PW6B95-D3(BJ)//ωB97X-D3(BJ) gives Ti(CH3)Cl3 + SiH(CH3)3 → TiH(CH3)Cl2 + SiCl(CH3)3 (gas-phase ligand exchange) (remark: not checked against measurements) a molar reaction enthalpy Δ_rH at T = 298 K of 79.0 kJ/mol.
PBE0-D3(BJ)//ωB97X-D3(BJ) gives the homogeneous gas-phase protolytic reaction between WO(OH)3Cl and H2O producing WO(OH)4 and HCl (remark: the same calculation in ωB97M-V missed its lab check on transition metals' reaction enthalpies) a molar reaction enthalpy Δ_rH at T = 298 K of 28.1 kJ/mol.
ωB97M-V//ωB97X-D3(BJ) gives the gas-phase oxidative addition of SiHCl3 to PtCl2(CO) to form PtH(SiCl3)Cl2(CO) (remark: this method missed its lab check on transition metals' reaction enthalpies; a species has a lower, rearranged form) a molar reaction enthalpy Δ_rH at T = 298 K of -113.5 kJ/mol, a reaction Gibbs energy Δ_rG at 100 °C and 1 bar of -48.3 kJ/mol, a reaction Gibbs energy Δ_rG at 200 °C and 1 bar of -30.0 kJ/mol, a reaction Gibbs energy Δ_rG at 300 °C and 1 bar of -12.0 kJ/mol and a reaction Gibbs energy Δ_rG at 400 °C and 1 bar of 6.1 kJ/mol.
PW6B95-D3(BJ)//ωB97X-D3(BJ) gives the gas-phase oxidative addition of PH3 to Ru(CO)4 to form RuH(PH2)(CO)4 (remark: the same calculation in ωB97M-V missed its lab check on transition metals' reaction enthalpies) a molar reaction enthalpy Δ_rH at T = 298 K of -103.0 kJ/mol.
PBE0-D3(BJ)//ωB97X-D3(BJ) gives the homogeneous gas-phase protolytic reaction between Al(CH3)2(NH2) and NH3 producing Al(CH3)(NH2)2 and CH4 a molar reaction enthalpy Δ_rH at T = 298 K of -86.1 kJ/mol.
ωB97M-V//ωB97X-D3(BJ) gives the gas-phase protolysis Al(CH3)2(OH) + H2O → Al(CH3)(OH)2 + CH4 a molar reaction enthalpy Δ_rH at T = 298 K of -140.2 kJ/mol, a reaction Gibbs energy Δ_rG at 100 °C and 1 bar of -133.6 kJ/mol, a reaction Gibbs energy Δ_rG at 200 °C and 1 bar of -132.0 kJ/mol, a reaction Gibbs energy Δ_rG at 300 °C and 1 bar of -130.5 kJ/mol and a reaction Gibbs energy Δ_rG at 400 °C and 1 bar of -128.9 kJ/mol.
CCSD(T)//ωB97X-D3(BJ) gives the gas-phase oxidative addition Rh(C2H4)Cp + H2S → RhH(C2H4)Cp(SH) (remark: the same calculation in ωB97M-V missed its lab check on transition metals' reaction enthalpies) a molar reaction enthalpy Δ_rH at T = 298 K of -125.2 kJ/mol.
ωB97M-V//ωB97X-D3(BJ) predicts that TaH3I2 + SiH4 → TaH4I + SiH3I (gas-phase ligand exchange) (remark: not checked against measurements) has a molar reaction enthalpy Δ_rH at T = 298 K of 108.2 kJ/mol, a reaction Gibbs energy Δ_rG at 100 °C and 1 bar of 102.9 kJ/mol, a reaction Gibbs energy Δ_rG at 200 °C and 1 bar of 100.8 kJ/mol, a reaction Gibbs energy Δ_rG at 300 °C and 1 bar of 98.4 kJ/mol and a reaction Gibbs energy Δ_rG at 400 °C and 1 bar of 95.9 kJ/mol.
r2SCAN-D4//ωB97X-D3(BJ) gives the homogeneous gas-phase protolytic reaction between W(CH3)4(OH)2 and H2O producing W(CH3)3(OH)3 and CH4 (remark: the same calculation in ωB97M-V missed its lab check on transition metals' reaction enthalpies) a molar reaction enthalpy Δ_rH at T = 298 K of -131.6 kJ/mol.
ωB97M-V//ωB97X-D3(BJ) predicts that the gas-phase oxidative addition Cu(acac) + HI → CuH(acac)I (acac: acetylacetonate) (remark: this method missed its lab check on transition metals' reaction enthalpies; a species has a lower, rearranged form; a species is a high-lying triplet, not what would really form) has a molar reaction enthalpy Δ_rH at T = 298 K of 104.0 kJ/mol, a reaction Gibbs energy Δ_rG at 100 °C and 1 bar of 148.0 kJ/mol, a reaction Gibbs energy Δ_rG at 200 °C and 1 bar of 160.3 kJ/mol, a reaction Gibbs energy Δ_rG at 300 °C and 1 bar of 172.6 kJ/mol and a reaction Gibbs energy Δ_rG at 400 °C and 1 bar of 184.7 kJ/mol.
PW6B95-D3(BJ)//ωB97X-D3(BJ) predicts that the gas-phase ligand exchange Ir(cod)Cp + AlH3 → IrH(cod) + AlH2Cp (cod: 1,5-cyclooctadiene) (remark: not checked against measurements) has a molar reaction enthalpy Δ_rH at T = 298 K of 135.9 kJ/mol.
CCSD(T)//ωB97X-D3(BJ) predicts that the gas-phase protolysis MoCl4 + CH3CH2OH → Mo(CH3CH2O)Cl3 + HCl (remark: the same calculation in ωB97M-V missed its lab check on transition metals' reaction enthalpies) has a molar reaction enthalpy Δ_rH at T = 298 K of 4.3 kJ/mol.